Calculated properties

amorphous SiO<sub>2</sub> with 4.1 OH/nm², triisobutylaluminium adsorbed on a full inhibitor layer of (dimethylamino)trimethylsilane (bound by SiMe3(NMe2) + H* → SiC3H9* + C2H7N; 2.8 per nm²), 1.45 nm² cell by r2SCAN+rVV10 (remark: not checked against measurements; one patch of a glass that a learned potential made; the slab has a lower form) => molecular E<sub>ads</sub>, negative for exothermic adsorption -0.70 eV
bare W(110), reaction C2F3O* + H2O → C2HF3O + OH* at a full inhibitor layer of CF3COOH (bound by CF3COOH → C2OF3* + O* + ½ H2; 3.4 per nm²), 1.48 nm² cell, gas at 10 Pa by transition-state theory on rev-vdW-DF2//r2SCAN+rVV10 (remark: r2SCAN+rVV10 missed its lab check on layers' densities and losses) => Arrhenius E<sub>a</sub> of the reaction from the adsorbed state at 250 °C 0.68 eV, log10 of the first-order rate constant for reaction of the adsorbed species, in s⁻¹, at 250 °C 4.9, lg(k<sub>rev</sub>/s⁻¹), T = 250 °C 8.8, E<sub>a</sub> for desorption of the gaseous product (Arrhenius, 250 °C) 1.12 eV, decadic logarithm of the rate constant for release of the gaseous product from the surface in s⁻¹ at 250 °C 9.1, decadic logarithm of the reaction probability per incident molecule at 250 °C -4.9
bare Cu(111) surface, tetrakis(dimethylamido)hafnium adsorbed on a full inhibitor layer of 1,3-diisopropylimidazol-2-ylidene (bound by IiPr → IiPr*; 1.3 per nm²), less one molecule per cell,, 1.48 nm² cell, gas at 10 Pa by transition-state theory on rev-vdW-DF2//r2SCAN+rVV10 (remark: not checked against measurements; with estimated vibrations) => lg θ<sub>eq</sub> for molecular adsorption at 250 °C, with no reactions considered -9.3
chlorinated monoclinic HfO2(-111), with 2.3 terminal Cl and 6.9 bridging Cl per nm², reaction Ru(dmbd)(CO)3 → Ru(dmbd)(CO)2* + CO (Ru(dmbd)(CO)3 = tricarbonyl(2,3-dimethylbutadiene)ruthenium), 1.31 nm² cell, gas at 10 Pa by transition-state theory on r2SCAN+rVV10 (remark: this method missed its lab check on sticking probabilities; includes the strain of a crowded layer) => Arrhenius E<sub>a</sub> of the reaction from the adsorbed state at 250 °C 1.72 eV, log10 of the frequency factor for reaction of the adsorbed molecule in s⁻¹ at 250 °C 14.0, log10 of the first-order rate constant for reaction of the adsorbed species, in s⁻¹, at 250 °C -2.5, lg(k<sub>rev</sub>/s⁻¹), T = 250 °C 8.9, decadic logarithm of the reaction probability per incident molecule at 250 °C -15.7